Computed values

AlNiV in Cmcm, #63 by r2SCAN → first-neighbor distance r(Ni–Al) 2.48 angstrom, nearest-neighbour V–V distance 2.48 angstrom
ClMnO$_{4}$Tc in C2/m, #12 by r2SCAN+U → average on-site plus induced spin moment μ$_{s}$ per Mn 5 μB
AgS4 in C2/m by r2SCAN+rVV10 → hyperbolic bandwidth 0.59 eV, average interband dielectric loss factor ε″ over the 800–2500 nm band 6.9
CrRh$_{2}$Si in Cmcm, #63 by r2SCAN → mean Bader charge on rhodium atoms -0.82 e, mean Bader charge on chromium atoms 0.94 e, mean Bader charge on silicon atoms 0.70 e
MgMn4Si8O22 in P1 by r2SCAN+U → mean Bader charge on magnesium atoms 1.76 e, mean Bader charge on manganese atoms 1.73 e, mean Bader charge on silicon atoms 3.33 e, mean Bader charge on oxygen atoms -1.61 e
Ga$_{2}$NbPt in P4/mmm, #123 by r2SCAN → plasma frequency ω$_{p}$ 5.15 eV, root-mean-square Fermi velocity 5.79 ×10⁵ m/s, ρ·λ 11.5 ×10⁻¹⁶ Ω m², lowest plasma frequency ω$_{p}$ 4.82 eV, largest principal plasma frequency 5.31 eV, product of resistivity and electron mean free path along the most favourable axis 11.3 ×10⁻¹⁶ Ω m²
Ge$_{2}$IrSc$_{6}$ in P$\bar{6}$2m, #189 by r2SCAN → calculated energy gap 0.00 eV
AgAl$_{7}$La$_{2}$ in P4mm, #99 by r2SCAN → 450 nm reflectance 60 %, 550 nm reflectance 60 %, 633 nm reflectance 62 %, 650 nm reflectance 62 %
Pd$_{2}$Sc$_{3}$Si$_{4}$ in C2/m, #12 by r2SCAN → elastic tensor component C$_{46}$ -5.6 GPa
LaRh$_{9}$Y$_{2}$ in R$\bar{3}$m, #166 by r2SCAN → real permittivity ε′ at 633 nm -13, imaginary dielectric function ε$_{2}$(633 nm) 29
Al$_{3}$BaZn$_{3}$ in P2$_{1}$/m, #11 by r2SCAN → σ$_{abs}$/V for a small spherical nanoparticle in water at λ = 400–700 nm 10 μm²/μm³, σ$_{abs}$/V for a small spherical nanoparticle in water at λ = 700–1350 nm 3.6 μm²/μm³
Sc4TiN5 in I4/mmm by r2SCAN → plasma frequency ω$_{p}$ 3.61 eV, root-mean-square Fermi velocity 5.98 ×10⁵ m/s, ρ·λ 23.1 ×10⁻¹⁶ Ω m², lowest plasma frequency ω$_{p}$ 2.43 eV, largest principal plasma frequency 4.08 eV, product of resistivity and electron mean free path along the most favourable axis 18.8 ×10⁻¹⁶ Ω m²
Au6GaAl2 in C2/c by r2SCAN → Al quadrupolar coupling magnitude 7.16 MHz, highest nuclear quadrupole resonance frequency of aluminum 2.03 MHz
CuF$_{6}$Ti in P$\bar{1}$, #2 by r2SCAN → bulk modulus K 24 GPa
BaF$_{6}$Tl$_{2}$Zn in R$\bar{3}$, #148 by HSE06 → calculated smallest direct gap 5.40 eV, bandgap calculated with spin–orbit coupling (SOC) 5.14 eV, calculated spin-orbit-corrected direct band-gap energy 5.23 eV
C$_{30}$H$_{28}$CuN$_{8}$O$_{6}$S$_{2}$ in P$\bar{1}$, #2 by r2SCAN+rVV10 → E$_{VBM}$ − E$_{VBM}$(opposite spin) 0.12 eV, opposite-spin conduction band edge above the CBM 0.03 eV